Crystal  Space group  Functional  Average volume per atom [A^3/atom]
WP4  C2/c  optB88-vdW  16.8
CuIn3P2Se2  P-4m2  r²SCAN  25.2
tetragonal CsRbH2Br4  I422, #97  PBEsol  31.9
tetragonal Tl3InF4  I4mm, #107  rVV10  21.1